First-principles data

r2SCAN+rVV10 predicts that BaCaMnTe3 in Cmcm has a distance between the nearest manganese and tellurium atoms of 2.70 Å, a distance between the nearest calcium and tellurium atoms of 3.12 Å and a distance between the nearest barium and tellurium atoms of 3.52 Å.
r²SCAN predicts that TiPdIn in P63/mmc has a distance between the nearest palladium and indium atoms of 2.67 Å and a smallest titanium–titanium separation d_min of 2.82 Å.
r²SCAN predicts that intermetallic Ti₈Bi₉ in P4/nmm has a distance between the nearest titanium and bismuth atoms of 2.83 Å.
r2SCAN+rVV10 gives Fr₂CuCrS₄ (francium copper chromium sulfide) in Fddd a distance between the nearest chromium and sulfur atoms of 2.15 Å, a distance between the nearest copper and sulfur atoms of 2.27 Å and a distance between the nearest francium and sulfur atoms of 3.52 Å.
r2SCAN+rVV10 predicts that Pd₅IrTe₁₂ (palladium iridium telluride) in C2/m has a distance between the nearest iridium and tellurium atoms of 2.65 Å and a distance between the nearest palladium and tellurium atoms of 2.69 Å.
r2SCAN+rVV10 predicts that CsMgSbS₃ in P2₁/m has a distance between the nearest magnesium and sulfur atoms of 2.43 Å, a distance between the nearest antimony and sulfur atoms of 2.44 Å and a distance between the nearest cesium and sulfur atoms of 3.49 Å.
r²SCAN gives intermetallic ScZrAl₄ in F-43m a smallest aluminum–aluminum separation d_min of 2.66 Å, a distance between the nearest scandium and aluminum atoms of 3.12 Å and a distance between the nearest zirconium and aluminum atoms of 3.12 Å.
r²SCAN gives LiBa₂B₅O₁₀ in P2₁/m a distance between the nearest boron and oxygen atoms of 1.33 Å, a distance between the nearest lithium and oxygen atoms of 1.86 Å and a distance between the nearest barium and oxygen atoms of 2.65 Å.